DFT results

Cr2Mo4O9 (P-3c1) by HSE => volume 10.6 Å³ per atom